{"compound": "tetragonal Hf3 Mn2 Ni1", "space_group": "No. 123", "method": "DFT (r2SCAN)", "maximum ρλ over the transport axes [×10⁻¹⁶ Ω m²]": 20.1, "spin polarization P of the electric current [%]": 1}
{"compound": "monoclinic Pt7 Rh3", "space_group": "No. 12", "method": "DFT (r2SCAN)", "NN Rh–Pt separation [Å]": 2.72, "closest Pt–Pt contact distance [Å]": 2.75}
{"compound": "rhombohedral Ba3 O9 Sc4", "space_group": "No. 166", "method": "DFT (r2SCAN)", "ratio of bulk modulus to shear modulus": 1.93, "longitudinal acoustic velocity [km/s]": 6.46, "transverse elastic wave velocity vt [km/s]": 3.58, "vm [km/s]": 3.98, "Debye temp. [K]": 488, "minimum phonon thermal conductivity [W/m·K]": 1.3}
{"compound": "monoclinic Ac2 Ba3 N6 Pu1", "space_group": "No. 12", "method": "DFT (r2SCAN)", "ΔE_hull [meV per atom]": 34, "cohesive energy Ec [eV/atom]": 4.77, "calculated density [g/cm3]": 8.20, "formation energy with SOC [eV/atom]": -1.046}
{"compound": "MnP-type rhodium monogermanide", "method": "DFT (r2SCAN)", "R at λ = 450 nm [%]": 48, "R at λ = 550 nm [%]": 51, "R at λ = 633 nm [%]": 49, "R at λ = 650 nm [%]": 49}
{"compound": "rhombohedral Ce3 K3 Pu1 S8", "space_group": "No. 166", "method": "r2SCAN+rVV10", "spin polarization P of the electric current [%]": 100}
{"compound": "Ba5In5O12", "space_group": "P-1", "method": "DFT (r2SCAN)", "maximum ρλ over the transport axes [×10⁻¹⁶ Ω m²]": 242}
{"compound": "tetragonal Ge4 Ni4 Sr1", "space_group": "No. 87", "method": "DFT (r2SCAN)", "number of electrons in occupied 3d states per Ni atom": 9.0, "normalized first moment of the occupied Ni 3d projected density of states about EF [eV]": -2.43, "number of electrons in occupied 4s states per Ge atom": 1.5, "normalized first moment of the occupied Ge 4s projected density of states about EF [eV]": -9.41, "number of electrons in occupied 4p states per Ge atom": 3.0, "normalized first moment of the occupied Ge 4p projected density of states about EF [eV]": -4.17}
{"compound": "monoclinic F2 Fe1 N2", "space_group": "No. 12", "method": "r2SCAN+rVV10", "electron mass parallel to the a-axis [m₀]": 23, "electron effective mass along [010] [m₀]": 35}
{"compound": "Ti5Ta5Ge6", "space_group": "Amm2", "method": "DFT (r2SCAN)", "real dielectric function ε1(633 nm)": 6.7, "imaginary dielectric function ε2(633 nm)": 23}
{"compound": "rhombohedral Ga3 Ru1 Sc2", "space_group": "No. 166", "method": "DFT (r2SCAN)", "mean Sc Bader volume [Å^3]": 11.8, "mean Ru Bader volume [Å^3]": 22.1, "mean Ga Bader volume [Å^3]": 18.0}
{"compound": "tetragonal Cr2 Cu1 Rh3", "space_group": "No. 123", "method": "DFT (r2SCAN)", "NN Cr–Rh separation [Å]": 2.61, "NN Rh–Cu separation [Å]": 2.63}